{"compound": "intermetallic CeNiAl4", "space_group": "Cmcm", "method": "r2SCAN", "electron occupation of the 3p subshell per aluminum atom": 2.0, "band center ε_3p − EF of occupied Al states [eV]": -3.24}
{"compound": "sodium lead manganese bromide NaPbMnBr5", "space_group": "C2/c", "method": "r2SCAN+U+rVV10", "first-neighbor distance r(Mn–Br) [Å]": 2.50, "first-neighbor distance r(Na–Br) [Å]": 2.92, "first-neighbor distance r(Pb–Br) [Å]": 2.95}
{"compound": "strontium copper platinum oxide Sr3CuPtO6", "space_group": "C2/c", "method": "r2SCAN", "slope of Eg versus pressure [meV/GPa]": -2.8, "calculated volume deformation potential of the band gap aV [eV]": 0.30, "calculated V(∂Eg^dir/∂V) [eV]": 0.29, "log-log slope of magnetic moment versus volume": 0.15, "bulk modulus [GPa]": 107}
{"compound": "sodium silver indium fluoride Na2AgInF6", "space_group": "R3", "method": "r2SCAN", "me* [m0]": 0.55}